LDA gives W$_4$S$_5$Se$_3$ (Pm) (Pm configuration, 25% heteroatomic pairs) (remark: doubtful: it includes the strain energy of another functional's geometry) an energy relative to the Pm ordering with 35% unlike pairs of -1.068 meV atom⁻¹.